Computed values

## AlLiAs2(211) surface (Pca21)
r2SCAN results
specific surface energy: 0.54 J m-2

## Sn2Mg6Sr3Si3(10-12) surface (P63/m)
r2SCAN results
specific surface energy: 0.76 J m-2

## Cu4KTe2S(101) surface (P4/mmm)
PBEsol results
specific surface energy: 0.24 J m-2

## SnCuLaTe(102) surface (P4/nmm)
PBEsol results
remark: perhaps lowered by a distortion
specific surface energy: 0.63 J m-2